Relaxed structures from a DFT study of MoCl5 adsorbed on a free monolayer of h-BN

They can include metastable forms and reference structures, such as a clean host or a free molecule. Learned potentials proposed many of the starting structures, and made any amorphous part.

A slab (B25Cl5MoN25, net moment 1 μB), relaxed in r2SCAN+rVV10 with the first atom held:
56
Lattice="12.5026 0 0 -6.2513 10.8276 0 0 0 21" pbc="T T F"
B 0 1.444 5.028
N 1.25 0.722 5.024
N 3.75 0.722 5.006
N 6.251 0.722 5.001
N 8.752 0.722 5.015
N 11.252 0.722 5.028
B 2.5 1.444 5.011
B 5 1.444 4.989
B 7.501 1.444 5.005
B 10.002 1.444 5.024
N 0 2.888 5.025
N 2.501 2.888 4.999
N 5 2.887 4.963
N 7.501 2.888 4.999
N 10.002 2.888 5.025
B -1.25 3.61 5.024
B 1.25 3.61 5.008
B 3.751 3.606 4.995
B 6.251 3.609 4.98
B 8.751 3.61 5.013
N -1.25 5.053 5.018
N 1.25 5.053 4.99
N 3.751 5.054 5.024
N 6.251 5.053 4.976
N 8.751 5.053 5.012
B -2.501 5.775 5.018
B 0 5.775 5.004
B 2.498 5.777 4.991
B 5.004 5.777 4.988
B 7.502 5.775 4.999
N -2.501 7.219 5.019
N 0 7.219 5.002
N 2.5 7.218 4.964
N 5.001 7.219 4.979
N 7.501 7.218 5.007
B -3.751 7.94 5.018
B -1.251 7.94 5.014
B 1.249 7.94 4.988
B 3.75 7.941 4.982
B 6.251 7.941 5.002
N -3.751 9.384 5.022
N -1.251 9.384 5.013
N 1.25 9.384 5.002
N 3.75 9.384 5.001
N 6.251 9.384 5.016
B -5.001 10.106 5.023
B -2.501 10.106 5.016
B 0 10.106 5.007
B 2.5 10.106 5.006
B 5.001 10.106 5.017
Cl 5.047 3.353 8.256
Cl 2.103 4.331 8.323
Cl 6.04 6.289 8.25
Cl 3.101 7.27 8.254
Mo 4.081 5.315 8.9
Cl 4.116 5.333 11.088

A slab (B25Cl5MoN25, net moment 1 μB), relaxed in r2SCAN+rVV10 with the first atom held:
56
Lattice="12.5026 0 0 -6.2513 10.8276 0 0 0 21" pbc="T T F"
B 0 1.444 5.028
N 1.25 0.723 5.025
N 11.253 0.724 5.045
B 2.501 1.445 5.032
B 10.002 1.445 5.046
N 0 2.889 5.016
N 2.501 2.889 5.016
N 10.002 2.889 5.027
B -1.252 3.611 5.02
B 1.252 3.61 5.01
B 3.751 3.611 5.036
B 8.752 3.611 5.05
N -1.25 5.054 5.022
N 1.25 5.054 5.024
N 3.751 5.055 5.032
B -2.501 5.776 5.048
B -0.001 5.777 5.024
B 2.502 5.777 5.038
N 0 7.22 5.03
N 3.75 0.724 5.053
N 6.251 0.723 5.069
N 8.752 0.724 5.064
B 5.001 1.445 5.061
B 7.502 1.445 5.066
N 5.001 2.889 5.056
N 7.502 2.889 5.063
B 6.251 3.611 5.062
N 6.251 5.054 5.065
N 8.752 5.054 5.058
B 5.001 5.776 5.056
B 7.502 5.776 5.067
N -2.5 7.22 5.058
N 2.5 7.22 5.053
N 5.001 7.22 5.067
N 7.502 7.22 5.071
B -3.751 7.942 5.066
B -1.25 7.942 5.051
B 1.25 7.941 5.051
B 3.751 7.942 5.065
B 6.251 7.942 5.069
N -3.751 9.385 5.062
N -1.25 9.385 5.063
N 1.25 9.385 5.066
N 3.751 9.385 5.068
N 6.251 9.386 5.063
B -5.001 10.107 5.051
B -2.501 10.107 5.06
B 0 10.107 5.066
B 2.501 10.107 5.068
B 5.001 10.107 5.06
Cl 1.216 1.872 8.305
Cl -1.46 3.424 8.32
Cl 2.768 4.548 8.314
Cl 0.091 6.099 8.326
Mo 0.656 3.983 8.963
Cl 0.661 3.974 11.15

A slab (B25Cl5MoN25, net moment 1 μB), relaxed in r2SCAN+rVV10 with the first atom held:
56
Lattice="12.5026 0 0 -6.2513 10.8276 0 0 0 21" pbc="T T F"
B 0 1.444 5.028
N 1.25 0.722 5.03
N 3.751 0.722 5.04
N 6.252 0.722 5.043
N 8.752 0.722 5.028
N 11.252 0.723 5.004
B 2.501 1.444 5.041
B 5.001 1.444 5.044
B 7.502 1.444 5.039
B 10.002 1.444 5.023
N 0 2.887 5.044
N 2.501 2.888 5.047
N 5.001 2.888 5.043
N 7.502 2.888 5.039
N 10.002 2.888 5.037
B -1.25 3.61 5.042
B 1.251 3.61 5.048
B 3.751 3.61 5.043
B 6.251 3.61 5.034
B 8.752 3.61 5.037
N -1.25 5.053 5.045
N 1.251 5.053 5.046
N 3.751 5.053 5.033
N 6.252 5.053 5.016
N 8.752 5.053 5.031
B -2.501 5.775 5.036
B 0 5.775 5.044
B 2.501 5.775 5.033
B 5.001 5.774 5.015
B 7.502 5.775 5.015
N -2.501 7.219 5.029
N 0 7.219 5.041
N 2.501 7.219 5.016
N 5.001 7.219 4.994
N 7.502 7.219 4.995
B -3.75 7.941 5.009
B -1.25 7.941 5.036
B 1.251 7.941 5.03
B 3.75 7.941 5.002
B 6.252 7.938 4.996
N -3.75 9.385 5.001
N -1.25 9.384 5.035
N 1.251 9.384 5.033
N 3.751 9.385 4.996
N 6.251 9.383 5.02
B -4.999 10.107 5.018
B -2.5 10.107 5.026
B 0 10.106 5.039
B 2.501 10.107 5.02
B 4.999 10.108 5.005
Cl 6.292 6.456 8.27
Cl 3.726 8.182 8.282
Cl -4.486 9.027 8.295
Cl 5.446 10.755 8.327
Mo 5.871 8.598 8.934
Cl 5.87 8.566 11.121

A slab (B25Cl5MoN25, net moment 1 μB), relaxed in r2SCAN+rVV10 with the first atom held:
56
Lattice="12.5026 0 0 -6.2513 10.8276 0 0 0 21" pbc="T T F"
B 0 1.444 5.028
N 3.754 0.721 5.004
N 6.254 0.721 5.028
N 8.755 0.721 5.026
N 11.255 0.721 4.995
B 2.506 1.444 5.036
B 5.004 1.443 5.022
B 7.504 1.443 5.031
B 10.005 1.443 5.013
N 0.003 2.886 5.012
N 2.503 2.886 5.03
N 5.004 2.886 5.037
N 7.505 2.886 5.037
N 10.005 2.886 5.022
B -1.248 3.608 5.023
B 1.253 3.608 5.031
B 3.754 3.608 5.04
B 6.254 3.608 5.043
B 8.755 3.608 5.036
N -1.247 5.051 5.036
N 1.253 5.051 5.042
N 3.754 5.051 5.049
N 8.755 5.052 5.043
B -2.498 5.773 5.04
B 0.003 5.773 5.041
B 2.503 5.773 5.049
B 7.504 5.774 5.049
N -2.498 7.217 5.038
N 0.003 7.217 5.043
N 2.503 7.217 5.049
N 5.004 7.217 5.049
N 7.505 7.218 5.047
B -3.748 7.939 5.035
B -1.248 7.939 5.037
B 1.253 7.939 5.044
B 3.754 7.939 5.045
B 6.254 7.939 5.044
N -3.748 9.383 5.019
N -1.248 9.383 5.028
N 1.253 9.383 5.038
N 3.754 9.383 5.033
N 6.254 9.383 5.029
B -4.998 10.101 5.041
B -2.497 10.105 5.018
B 0.003 10.105 5.031
B 2.504 10.105 5.032
B 5.004 10.105 5.021
N 1.253 0.721 5.077
N 6.254 5.052 5.051
B 5.004 5.774 5.051
Cl 11.529 0.415 8.284
Cl 3.355 1.07 8.33
Cl 0.863 2.917 8.32
Cl -4.735 9.394 8.352
Mo 1.184 0.745 8.946
Cl 1.157 0.76 11.133

A slab (B25Cl5MoN25, net moment 1 μB), relaxed in r2SCAN+rVV10 with the first atom held:
56
Lattice="12.5026 0 0 -6.2513 10.8276 0 0 0 21" pbc="T T F"
B 0 1.444 5.028
N 1.251 0.722 5.016
N 3.752 0.722 4.987
N 6.252 0.722 4.964
N 8.752 0.722 5.007
N 11.253 0.722 5.026
B 2.501 1.444 5.005
B 5.003 1.444 4.969
B 7.502 1.443 4.992
B 10.002 1.444 5.023
N 0 2.887 5.033
N 2.501 2.887 5.012
N 5.002 2.888 4.968
N 7.502 2.887 5
N 10.002 2.887 5.028
B -1.25 3.609 5.032
B 1.25 3.609 5.026
B 3.751 3.61 4.995
B 6.252 3.609 4.988
B 8.752 3.609 5.017
N -1.25 5.053 5.029
N 1.251 5.053 5.023
N 3.751 5.053 5.007
N 6.252 5.053 5.003
N 8.752 5.053 5.018
B -2.5 5.774 5.02
B 0.001 5.775 5.023
B 2.501 5.775 5.016
B 5.001 5.775 5.006
B 7.502 5.774 5.01
N -2.5 7.219 5.008
N 0 7.219 5.009
N 2.501 7.218 5.011
N 5.002 7.218 5.011
N 7.502 7.218 5.007
B -3.75 7.94 4.994
B -1.249 7.94 4.999
B 1.251 7.941 5.001
B 3.751 7.941 5.012
B 6.251 7.94 5.009
N -3.75 9.384 4.977
N -1.25 9.384 4.977
N 1.251 9.384 4.978
N 3.751 9.384 5.013
N 6.252 9.384 5.012
B -5.001 10.106 5.001
B -2.499 10.105 4.975
B 0.002 10.106 4.977
B 2.5 10.106 5.001
B 5.001 10.106 5.019
Cl 5.314 2.112 8.21
Cl -2.864 9.516 8.207
Cl 0.331 10.012 8.314
Mo 4.695 0.197 9.187
Cl 2.859 1.279 10.067
Cl -0.766 10.694 11.248
